| formula | system | theory | result |
|---|---|---|---|
| L1_2-type Al3Lu(111) slab with one N atom adsorbed in each surface supercell | surface cell area 120 Å² | r2SCAN | d_Al-N (mean, added atom–substrate bonds) 1.81 Å; d_Lu-N (mean, added atom–substrate bonds) 2.09 Å |
| Al-terminated L12 Al3Sc(100) with one adsorbed N atom per cell | surface cell area 134 Å² | r2SCAN | d_Al-N (mean, added atom–substrate bonds) 2.00 Å; d_Sc-N (mean, added atom–substrate bonds) 2.41 Å |